| compound | space group | case | functional | remark | result |
|---|---|---|---|---|---|
| RuTaCN | Amm2 | - | AM05+SOC | - | N(E) within ~0.2 eV of E_F 0.490 states/eV per atom |
| CdPb3S2Se2 | Pmm2 | - | HISS | - | volume 26 Å3/atom |
| ZnSc2InN | P4/mmm | - | DFT (PBEsol) | - | compression modulus 106 GPa |
| NiPt | R3̄m, No. 166 | +0.75% (101̄0) biaxial strain | CHGNet 0.3.0 (machine-learned potential) | - | strain energy 0.731 meV atom⁻¹; average in-plane stress (tensile positive) 1.280 GPa |
| In4AlSb3As2 | Imm2 | - | DFT (PBEsol) | - | wavenumber of the lowest-lying optical phonon at the Brillouin zone centre (negative if imaginary) 36.85 cm-1 |
| Cd₃Al₃Sb₃SO₂ | Cm, No. 8 | - | DFT (r2SCAN) | - | ρ_calc 4.899 g/cm³; ⟨d_NN⟩ 2.212 Å; lattice parameter a 7.174 Å; b lattice parameter 12.45 Å; lattice parameter c 6.846 Å; lattice parameter β (conventional cell) 110.0 ° |
| AlPS₄ | I4̄, No. 82 | - | DFT (PBEsol) | - | compression modulus 24 GPa |
| CaAl₄As₄Se | R3m, No. 160 | - | GW (G₀W₀@r2SCAN) | - | calculated band gap E_g 2.2 eV |
| CsRb₂Au₃Br₆ | C2/m, No. 12 | - | DFT (r2SCAN) | - | ρ_calc 3.646 g/cm³; ⟨d_NN⟩ 2.684 Å; lattice parameter a 9.829 Å; b lattice parameter 17.03 Å; lattice parameter c 8.164 Å; lattice parameter β (conventional cell) 113.6 ° |
| cotunnite-type PbBr2 | Pnma | at 4 GPa | DFT (PBEsol) | without LO-TO splitting | top zone-centre optical mode 156 cm-1 |
| SiGe | P-6m2 | - | PET-OMat-S (machine-learned potential) | - | wavenumber of the lowest-lying optical phonon at the Brillouin zone centre (negative if imaginary) 66.73 cm-1 |
| In2PdNi | P4/mmm | +2.25% shear strain between [001] and [100] | PET-OMat-S (machine-learned potential) | without LO-TO splitting | top zone-centre optical mode 181 cm-1 |
| Si4GeSn3 | P2 | +2.4% uniaxial strain along [001] | hybrid DFT (HSE06) | - | volume 26 Å3/atom |
| Y₃PtZn₂ | P3̄m1, No. 164 | - | r2SCAN+D3(BJ)-ATM | - | N(E) within ~0.2 eV of E_F 0.545 states/eV per atom |
| ordered AgSn₀.₅Ge₀.₅Br₃ | R3, No. 146 | ε = -4.5% along [0001], all other strain components zero | DFT (r2SCAN) | - | strain energy 2.976 meV atom⁻¹; uniaxial normal stress (compression negative) -0.683 GPa |
| NbAgCo₃Ni | R3m, No. 160 | - | BEEF-vdW | - | N(E) within ~0.4 eV of E_F 1.114 states/eV per atom; spin polarisation near the Fermi level -45.59 %; largest local magnetic moment (spin contribution) 1.189 μ_B |